{"compound": "3C-SiC", "system": "Ta_Si center, 1×10²⁰ cm⁻³ of defects in the +1 charge state, neglecting phonon-carrier scattering", "method": "r2SCAN + T-matrix and Boltzmann transport", "remark": "this method missed its lab check on dopants that give free carriers", "κL (300 K, defect mass perturbation only) [W/(m·K)]": 179}